{"compound": "ZnInGaO4", "space_group": "R3m", "system": "Fe_In defect, ordered model, charge +2, 3 unpaired electrons, no free-carrier scattering, averaged over directions", "method": "r2SCAN + T-matrix and Boltzmann transport", "remark": "this method missed its lab check on dopants that give free carriers; the defect's scattering is probably a little low; leaves out scattering by the defect's spin or reorientation; the change in the bonds probably reaches beyond the atoms calculated; the real, disordered material conducts heat much less well", "threshold defect concentration (lowering the lattice thermal conductivity at 300 K by 10%) [cm⁻³]": 4e+19, "threshold defect concentration (lowering the lattice thermal conductivity at 300 K by 50%) [cm⁻³]": 7.6e+20}
{"compound": "hydroxylated α-cristobalite SiO2(101) with 4.9 single silanols per nm², after adsorption of 4.9 HCl per nm²", "system": "1.63 nm² cell", "method": "r2SCAN+rVV10", "mean Bader charge before the modification (surface Si bonded to 1 Cl of the added atoms) [e]": 3.35, "mean Bader charge after the modification (surface Si bonded to 1 Cl of the added atoms) [e]": 3.29, "mean length of the intact back bonds to O before the modification (surface Si bonded to 1 Cl of the added atoms) [Å]": 1.617, "mean length of the intact back bonds to O after the modification (surface Si bonded to 1 Cl of the added atoms) [Å]": 1.612}